With r2SCAN meta-GGA, we obtain for K4H4TeS3 [P1, #1] an average high-frequency dielectric constant of 3.436 and a directionally averaged long-wavelength refractive index of 1.854.
With DFT (PBEsol), we obtain for Ga2Ag2GeO6 [C2/m, #12] (remark: doubtful) an average high-frequency dielectric constant of 4.527 and a directionally averaged long-wavelength refractive index of 2.127.
Calculations on PbZrBa2O6 [Fm-3m, #225] with DFT-LDA yield an average high-frequency dielectric constant of 5.090, a directionally averaged long-wavelength refractive index of 2.256 and a refractive index difference ne − no of 0.000.
Calculations on scheelite-type MoSrO4 with SOGGA11 yield an average high-frequency dielectric constant of 3.385, a directionally averaged long-wavelength refractive index of 1.840 and a refractive index difference ne − no of 0.005. Experimentally, it has a refractive index of 1.91 (at 589 nm).
With r2SCAN+D3(BJ), we obtain for Li2KSbSe4 [I-42m, #121] an average high-frequency dielectric constant of 4.994 and a directionally averaged long-wavelength refractive index of 2.235.
Calculations on TlAlK2Te4 [I-42m, #121] with DFT (PBEsol) (remark: doubtful) yield an average high-frequency dielectric constant of 8.986 and a directionally averaged long-wavelength refractive index of 2.998.
With r2SCAN meta-GGA, we obtain for VLuYAsO8 [I-4m2, #119] an average high-frequency dielectric constant of 3.704, a directionally averaged long-wavelength refractive index of 1.925 and a refractive index difference ne − no of 0.165.
Calculations on Ra2SrCaBr8 [C2/m] with r2SCAN meta-GGA yield an average high-frequency dielectric constant of 3.110 and a directionally averaged long-wavelength refractive index of 1.764.